DFT results

Pt2Co [Cmcm], (001) surface, 7.6 Å film by DFT (PBEsol) → work function Φ 5.4 eV
GdAl, (110) film, about 8 Å thick, with In for the outermost Al by DFT (PBEsol) → work function Φ 3.8 eV
Ge4SSe2Te, antimony replacing selenium (site 1 of 2) in a sheet, 1 in 8 by DFT (PBEsol) (remark: doubtful) → work function Φ 4.3 eV
Mg2RhAu [Fm-3m], (110) surface, 8.9 Å film by hybrid DFT (HSE06) → work function Φ 4.2 eV
NiCoZrHf [Amm2], (110) surface, 3.8 Å film by vdW-DF2 → work function Φ 3.6 eV
MnSc3C3 [Cmcm], (001) surface, 7.0 Å film by DFT (PBEsol) → work function Φ 3.7 eV
cubic Al3Zr, (111) surface, 9.4 Å film by hybrid DFT (HSE06) → work function Φ 4.4 eV; vs measured: Al3Zr (phase not stated): work function = 3.31 eV (1400 K, approximate)
Co2TiSc, slab model of the (110) surface, about 8 Å thick by DFT (PBEsol) → work function Φ 4.0 eV
W2Ti [I4/mmm], (100) surface, 11.0 Å film by DFT (PBEsol) → work function Φ 4.0 eV
In2RhIr [Fm-3m], (110) surface, 11.3 Å film by DFT (PBEsol) → work function Φ 4.8 eV
MoTi5 [P-1], (001) surface, 19.8 Å film by DFT (PBEsol) → work function Φ 4.4 eV
Al2Cu2Ca [I4/mmm], (100) surface, 6.2 Å film by HISS → work function Φ 3.7 eV
Sn3NiPt2La3 [P-62m], (10-10) surface, 13.1 Å film by hybrid DFT (HSE06) → work function Φ 2.8 eV
PdZn3 [I4/mmm], (100) surface, 9.2 Å film by DFT (r2SCAN) → work function Φ 4.4 eV
In4CuNi [P4/mmm], (101) surface, 14.3 Å film by OFR2 → work function Φ 4.0 eV
AgFeZr4, slab model of the (110) surface, about 9 Å thick, with Ti for the outermost Zr by DFT (PBEsol) → work function Φ 3.4 eV
Al2MoTi3 [P-3m1], (10-10) surface, 11.6 Å film by hybrid DFT (HSE06) → work function Φ 4.0 eV
Al2Au8Mg [C2/m], (001) surface, 12.4 Å film by DFT (r2SCAN) → work function Φ 4.5 eV
Ti4CO [I41md], (110) surface, 9.9 Å film by SOGGA → work function Φ 3.2 eV
CrV2S6 [C2/m], 2D form, 1 layer by r²SCAN+D3(BJ) → work function Φ 6.0 eV
Zn4Pd5Sc [P4/mmm], (101) surface, 9.3 Å film by DFT (PBEsol) → work function Φ 4.2 eV
InPt2Mg, slab model of the (100) surface, about 8 Å thick ({110} on the underlying tetragonal axes), with Al for the outermost In by DFT (r2SCAN) → work function Φ 4.4 eV
YGe [Pnma], (100) surface, 15.8 Å film by DFT (r2SCAN) → work function Φ 2.3 eV
V2TaHfS8 [P2/m], 2D form, 1 layer by rev-vdW-DF2 → work function Φ 5.8 eV